Simulation summary

r2SCAN on HSE06 geometries predicts that the vacancy next to a substitutional Sn impurity in elemental silicon (charge +1, spin 1/2, about C2h symmetry, nucleus: Si with 3 Si at 2.34 to 2.39 Å and 1 Sn at 2.89 Å, 3.86 Å from the atom with the most spin, mean of 4 alike) (remark: sensitive to the k-mesh) has a Voronoi atomic spin population ρ of 0.051 electrons.